First-principles data

| compound | system | theory | remark | result |
|---|---|---|---|---|
| reaction Al(EtCp)I2* → AlI2* + (EtCp)* on Al/Ir-terminated IrAl(110) | - | harmonic transition-state theory on optB88-vdW//rev-vdW-DF2 | the same calculation in rev-vdW-DF2 missed its lab check on barriers; the barrier may be too low, as DFT didn't follow the whole path; the barrier may be far too high, as the path may not begin at the reactant's lowest pose | log₁₀ of the forward rate constant kf (s⁻¹) at 200 °C 3.4; log₁₀ of the forward rate constant kf (s⁻¹) at 300 °C 5.1; log₁₀ of the forward rate constant kf (s⁻¹) at 400 °C 6.3; log10 of the backward rate constant in site⁻¹ s⁻¹ at 300 °C and unit coverages 4.9; log10 of the reaction probability per incident gas molecule at 300 °C 0.0 |
| corundum (Al₂O₃) | Sn_{Al}, -1 charge state, 1 × 10²⁰ defects per cm³, excluding scattering by free carriers, isotropic average | PBEsol (partly with r2SCAN force constants) + T-matrix and Boltzmann transport | the same calculation in r2SCAN missed its lab check on dopants that give free carriers; may not be converged in the phonon mesh | LTC at 300 K with the defect modelled solely by its mass difference ΔM 28.1 W/m-K |